First-principles data

At the r2SCAN level, the (13-1) LiSnTe2 surface (space group C2/c) shows a surface energy of 0.28 J/m2.
At the r2SCAN level, the (101) BaCu2O2 surface (space group I4_1/amd) shows a surface energy of 0.84 J/m2.
According to r2SCAN+rVV10, the (114) chalcopyrite MgSiSb2 surface has a surface energy of 0.74 J/m2.
At the r2SCAN level, the (111) Cu3Au-type Mn3Sb surface shows a surface energy of 0.95 J/m2.
According to r2SCAN+rVV10, the (111) surface of K2PbO3 (space group Cmc21) has a surface energy of 0.67 J/m2.
At the r2SCAN+rVV10 level, the (101) CaAg2Te2 surface (space group Pnma) shows a surface energy of 0.49 J/m2.
According to r2SCAN+rVV10, the (111) surface of GeSe2 (space group Fdd2) (remark: perhaps lowered by a distortion) has a surface energy of 0.28 J/m2.
At the r2SCAN level, the (0001) ilmenite-type NaNbO3 surface shows a surface energy of 0.45 J/m2.
At the r2SCAN level, the (11-23) Hf2Ni3Si surface (space group R-3m) (spin polarisation off) shows a surface energy of 2.14 J/m2.
At the r2SCAN level, the (114) Mg3Rh4As surface (space group I4/mmm) shows a surface energy of 1.57 J/m2.
At the r2SCAN level, the (10-11) ordered Sc1.5Al0.5N surface (space group P6_3/mmc) shows a surface energy of 1.55 J/m2.
At the r2SCAN level, the (110) Sc5Zr5Ga6 surface (space group Amm2) shows a surface energy of 1.55 J/m2.
At the PBEsol level, the (110) surface of HfTa2N (space group P4/nmm) shows a surface energy of 2.27 J/m2.
According to r2SCAN+rVV10, the (001) YRhO3 surface (space group Pnma) has a surface energy of 2.12 J/m2.
According to r2SCAN+rVV10, the (110) AgMg2GaS4 surface (space group I-42m) has a surface energy of 0.71 J/m2.
According to r2SCAN+rVV10, the (33-1) Cd3TeS2 surface (space group Cc) has a surface energy of 0.49 J/m2.